Computed values

BaAg2 (P6/mmm) by HSEsol → average DOS within approximately ±0.4 eV of the Fermi level 0.374 states/eV per atom
Mn6Al2GaSi3 (Immm) by LDA → average DOS within approximately ±0.4 eV of the Fermi level 0.752 states/eV per atom, spin polarisation in the vicinity of the Fermi level -37.77 %, largest single-site spin moment (m_max) 1.860 μB
HfZrH4 (P4/mmm) by LAK → average DOS within approximately ±0.4 eV of the Fermi level 0.197 states/eV per atom
CoCu4 (C2/m) by MS-B86bl → average DOS within approximately ±0.4 eV of the Fermi level 0.423 states/eV per atom, spin polarisation in the vicinity of the Fermi level -30.97 %, largest single-site spin moment (m_max) 1.803 μB
CaF2-type NiSi2 by HSE03 → average DOS within approximately ±0.4 eV of the Fermi level 0.243 states/eV per atom
Nb5W3 (R32) by WC → average DOS within approximately ±0.4 eV of the Fermi level 1.085 states/eV per atom
NiSn4 (Fmmm) by rev-vdW-DF2 → average DOS within approximately ±0.4 eV of the Fermi level 0.486 states/eV per atom
RuO2 (Pnnm), on the lattice of RuN2 by PBEsol → average DOS within approximately ±0.4 eV of the Fermi level 0.607 states/eV per atom, max. Γ phonon freq. (computed cell) 835.7 cm^-1
CaF2-type CoSi2 by vdW-DF → average DOS within approximately ±0.4 eV of the Fermi level 0.385 states/eV per atom
Mg5CdPt4Au2 (I4/mmm) by r2SCAN → average DOS within approximately ±0.4 eV of the Fermi level 0.243 states/eV per atom
Au2Na5Ag (P-4m2) by PBEsol → average DOS within approximately ±0.4 eV of the Fermi level 0.282 states/eV per atom, Hill-averaged shear modulus G_H 9.99 GPa, E_VRH 26.84 GPa, max. Γ phonon freq. (computed cell) 207.2 cm^-1, VRH Poisson's ratio 0.344, polycrystalline longitudinal sound velocity 2.656 km s⁻¹
La4Pt4SbAs3 (Imm2) by HSE06 → average DOS within approximately ±0.4 eV of the Fermi level 0.279 states/eV per atom